First-principles data

Calculations on hexagonal ZnTe (P63mc) (wavelength: 248) with HSE06 with independent particles yield a HSE06 absorption coefficient at 248 nm of 120.09 per μm and an electronic dielectric constant ε_∞ (HSE06, IPA) of 6.90. As measured, ZnTe (F-43m) has an electronic permittivity of 7.28 (300 K).
With HSE06 with independent particles, we obtain for orthorhombic ordered Mg0.25Zn0.75O (Pmn21) (wavelength: 248) a HSE06 absorption coefficient at 248 nm of 12.08 per μm, an electronic dielectric constant ε_∞ (HSE06, IPA) of 3.22 and an Abbe value based on the HSE06 electronic structure of 21.7.
With HSE06 with independent particles, we obtain for CuAu-ordered Ga0.5Al0.5As (wavelength: 248) a HSE06 absorption coefficient at 248 nm of 155.81 per μm and an electronic dielectric constant ε_∞ (HSE06, IPA) of 8.81.
Calculations on tetragonal GdSF (P4/nmm) (wavelength: 248) with HSE06 with independent particles yield a HSE06 absorption coefficient at 248 nm of 15.99 per μm and an electronic dielectric constant ε_∞ (HSE06, IPA) of 5.15.